Computed values

According to DFT (r2SCAN), the (100) surface of BaAgSn (P4/nmm) (4.9 Å film) has a surface energy per unit area of 0.57 J/m^2.
At the hybrid DFT (HSE06) level, the (0 1 0) surface of V3C2 (vanadium carbide) (Cmcm, no. 63) (13.9 Å thin film) (remark: doubtful: it includes the strain energy of another functional's geometry) shows a surface energy per unit area of 4.05 J/m^2.
According to PET-OMat-S (machine-learned potential), a (11-20)-oriented TlGeSbBr6 surface (P312, no. 149) (3.6 Å thin film) has a surface energy per unit area of 0.11 J/m^2.
According to WC, a (10-10)-oriented hexagonal Ni3Sn surface (9.1 Å thin film) (remark: doubtful: it includes the strain energy of another functional's geometry) has a surface energy per unit area of 1.72 J/m^2.